Simulation summary

Task: estimate the harmonic transition-state theory on rev-vdW-DF2 result for the reaction chd* → cyclo[CH2CHCHCHCHCH]* + H* on Ru(0001) precovered with 1.3 cod per nm² (1.59 nm² cell, chd: 1,3-cyclohexadiene, cod: 1,5-cyclooctadiene) (remark: this method missed its lab check on clean surfaces' barriers; an adsorbed state may be short-lived; may be too fast, as any rise to the separated fragments isn't counted).
Answer: lg(k$_{fwd}$/s⁻¹) at 200 °C 13.0, lg(k$_{fwd}$/s⁻¹) at 300 °C 13.1 and lg(k$_{fwd}$/s⁻¹) at 400 °C 13.1

Task: estimate the ωB97M-V//r2SCAN+rVV10 result for SiH3(NMe2) adsorbed on bare anatase TiO2(001) (associative (non-dissociative) adsorption at 0.78 nm⁻²) (remark: not checked against measurements; the real surface's reconstruction is left out; the surface is metastable, as it has a lower form).
Answer: E$_{ad}$ (negative values indicate attraction to the surface) -2.26 eV

Q: What does r2SCAN meta-GGA give for an O atom (bonded to 4 Zn; 3.73 Å from the defect) at an O vacancy with one H 3.6 Å away (charge -1; as H on metal; the missing O was bonded to 1 In and 3 Zn; the metals nearest to the vacant site are In at 2.0 Å, Zn at 2.1 Å, In at 2.4 Å, In at 2.6 Å and Zn at 3.1 Å) in amorphous indium-zinc oxide (1:1 In:Zn) (remark: such values missed their lab check; a learned potential made the glass; it may ionize in a larger cell; metals trap two of the electrons, and in HSE06 such forms are almost never as stable as charge +1)?
A: The nuclear quadrupole coupling constant C_Q of ¹⁷O is 2.59 MHz and the η (EFG) is 0.48.

Q: What does r2SCAN+rVV10 on r2SCAN geometries give for the recoil ejection of H from the surface of initially clean W(110) with 14.2 H atoms added per nm² (H recoil perpendicular to and away from the surface, outermost site, 3 H–W surface bonds, cell area 0.85 nm², 0 K) (remark: the same calculation in r2SCAN missed its lab check on differences between elements' cohesive energies)?
A: The frozen-geometry removal energy E$_{rem}$ of neutral H is 3.17 eV.

Task: estimate the ωB97X-D3(BJ) result for the transition state for conversion of VCl$_4$ and CH$_3$OH into V(CH$_3$O)Cl$_3$ and HCl by homogeneous vapor-phase protonolysis (via the spin-doublet route).
Answer: d(V–Cl) of the breaking bond 2.62 Å, Mayer bond order (MBO) of the V–Cl bond being broken 0.52, d(H–O) of the breaking bond 1.26 Å, Mayer bond order (MBO) of the H–O bond being broken 0.34, distance between the V and O atoms of the bond being made 1.84 Å and Mayer bond order of the incipient V···O bond 0.78

Q: What does rev-vdW-DF2 give for the band of the skeletal bend at CH bonded to two C and three Mo (the 2nd highest in wavenumber of 5 such; 2 modes per cell) at the reacting site after the step Pt(MeCp)Me3 → Pt(MeCp)Me2* + Me* on clean (110) surface of molybdenum (cell covering 1.1 square nanometres) (remark: such values missed their lab check in r2SCAN+rVV10; other bonds also changed, which the equation doesn't show; the product may have lower forms)?
A: The intensity-weighted average harmonic wavenumber is 545 cm^-1.

Q: What does DD-PBE0 on HSE06 geometries give for $\mathrm{W_{Hf}}$–$\mathrm{Al_{Zr}}$ in HfZrO$_4$ (space group Pc) (polar orthorhombic phase, Hf and Zr in alternate (001) planes, charge +2, spin 1/2, about C1 symmetry, nucleus: O with 1 Al at 1.93 Å, 1 Hf at 2.28 Å and 1 Zr at 2.53 Å, with the most spin)?
A: The a$_{iso}$(¹⁷O) is -44.3 MHz, the ¹⁷O anisotropic HFCC A$_{aniso}$ (A∥ = A$_{iso}$ + 2A_aniso) is -114 MHz, the eQV_zz/h at the ¹⁷O nucleus is -12.1 MHz and the local spin population from Voronoi analysis is 0.745 electrons.

Task: estimate the r2SCAN-D4/SMD//B3LYP-D4 result for the aqueous oxidation of the Ge-Si bond of GeH3-SiH3 (a cluster model of SiGe) by H2O2 with HCl (3 further explicit waters, etchant at 1 mol/L, its parts already together, one-step oxidation) (remark: this method missed its lab check; the change with temperature is unreliable; another saddle is lower in this method; ωB97M-V's barriers for Ge and SiGe are far above those from measured etch rates).
Answer: log₁₀(k$_{TST}$/s⁻¹) per bond (80 °C, [preassociated etchant] = 1 M) -4.5